First-principles data

* DyVO3 (P21/c): r2SCAN+U shifted to the HSE06 gap (remark: 4f levels left out) direct-transition absorption onset at α = 1 × 10⁴ cm⁻¹ 2.99 eV, theoretical absorption onset energy minus bandgap 0.20 eV, direct-transition absorption onset at α = 10 × 10⁴ cm⁻¹ 3.08 eV, α at 589 nm (direct transitions only) 0.00 per μm, ideal solar cell efficiency for a 0.5 μm thick absorber with direct absorption only 4.1 %